{"formula": "Y4GaS3", "sg": "Pm-3m", "xc": "r2SCAN meta-GGA", "net moment [μB per atom]": 0.00}
{"formula": "τ-MnAl", "sg": "P4/mmm", "xc": "r2SCAN meta-GGA", "net moment [μB per atom]": 0.00}
{"formula": "Ta2Zn3Al14Si", "sg": "R-3m", "xc": "r2SCAN meta-GGA", "net moment [μB per atom]": 0.00}
{"formula": "In2Te3 (diindium tritelluride)", "sg": "R-3m", "xc": "HSE06+D3", "net moment [μB per atom]": 0.00}
{"formula": "ZrNi4Zn", "sg": "F-43m", "xc": "r2SCAN meta-GGA", "net moment [μB per atom]": 0.00}
{"formula": "AlV7O16", "sg": "C2/c", "xc": "r2SCAN+U", "remark": "the magnetic order is undecided", "net moment [μB per atom]": 0.00}
{"formula": "AlGe2S4", "sg": "Fd-3m", "xc": "r2SCAN+rVV10", "net moment [μB per atom]": 0.00}
{"formula": "Rh2Pt", "sg": "Immm", "xc": "r2SCAN meta-GGA", "net moment [μB per atom]": 0.00}
{"formula": "Zn3Mn5O8", "sg": "R-3m", "xc": "r2SCAN+U", "net moment [μB per atom]": 0.31}
{"formula": "LiNi3O4", "sg": "Pm-3m", "xc": "r2SCAN meta-GGA", "net moment [μB per atom]": 0.00}
{"formula": "Ca3Mn2W2O12", "sg": "P1", "xc": "r2SCAN+U", "net moment [μB per atom]": 0.00}
{"formula": "HfTaCN", "sg": "P4/mmm", "xc": "r2SCAN meta-GGA", "net moment [μB per atom]": 0.00}
{"formula": "Rh4Zn2Ga3", "sg": "I4/mmm", "xc": "r2SCAN meta-GGA", "net moment [μB per atom]": 0.00}
{"formula": "Li3BaYCd2Sb4", "sg": "P2_1/m", "xc": "r2SCAN meta-GGA", "net moment [μB per atom]": 0.00}
{"formula": "Ba4SrZnW2O12", "sg": "R-3", "xc": "r2SCAN+U", "net moment [μB per atom]": 0.00}
{"formula": "PbTiO3", "sg": "Cmc21", "xc": "HSE06 hybrid DFT", "net moment [μB per atom]": 0.00}
{"formula": "InGaSe2Cl2", "sg": "P21", "xc": "HSE06 hybrid DFT", "net moment [μB per atom]": 0.00}
{"formula": "KP3", "sg": "P1", "xc": "HSE06 hybrid DFT", "net moment [μB per atom]": 0.00}
{"formula": "TiNb2MoC4", "sg": "R-3m", "xc": "r2SCAN meta-GGA", "net moment [μB per atom]": 0.00}
{"formula": "Hf2Ti3NbN6", "sg": "C2/m", "xc": "r2SCAN meta-GGA", "net moment [μB per atom]": 0.00}
{"formula": "Be6PdPtTe8", "sg": "Pmm2", "xc": "r2SCAN+rVV10", "net moment [μB per atom]": 0.00}
{"formula": "CaMgAg5", "sg": "I-4m2", "xc": "r2SCAN meta-GGA", "net moment [μB per atom]": 0.00}
{"formula": "LiTi4Ru6SnSb3", "sg": "R3m", "xc": "r2SCAN+rVV10", "net moment [μB per atom]": 0.00}
{"formula": "Cs3WSbTe3", "sg": "Pnma", "xc": "r2SCAN+rVV10", "net moment [μB per atom]": 0.00}
{"formula": "Cd4Mn5Te9", "sg": "I-4m2", "xc": "r2SCAN+rVV10", "net moment [μB per atom]": 0.00}
{"formula": "ScAsSe", "sg": "P4/nmm", "xc": "r2SCAN meta-GGA", "net moment [μB per atom]": 0.00}
{"formula": "CuBe18BSe20", "sg": "P-42m", "xc": "HSE06 hybrid DFT", "net moment [μB per atom]": 0.00}
{"formula": "CaTiN2", "sg": "I-42d", "xc": "HSE06 hybrid DFT", "net moment [μB per atom]": 0.00}
{"formula": "TiSnO4", "sg": "I-4m2", "xc": "HSE06 hybrid DFT", "net moment [μB per atom]": 0.00}
{"formula": "TiBe2C2", "sg": "P-3m1", "xc": "optB86b-vdW", "net moment [μB per atom]": 0.00}
{"formula": "Hf2Al4C5", "sg": "R-3m", "xc": "r2SCAN meta-GGA", "net moment [μB per atom]": 0.00}
{"formula": "KNaPtO2", "sg": "Pmmn", "xc": "r2SCAN meta-GGA", "net moment [μB per atom]": 0.00}